{"compound": "HfSnSe₂Te₂", "space_group": "C2/m", "system": "(010) facet, d_slab = 7.7 Å", "method": "DFT (r2SCAN)", "conduction band minimum below the vacuum level [eV]": 5.27}
{"compound": "Nb2W2S5Se3", "space_group": "Pm", "method": "rVV10", "mean density of states in a window of roughly ±0.4 eV centred on EF [states/eV per atom]": 0.550}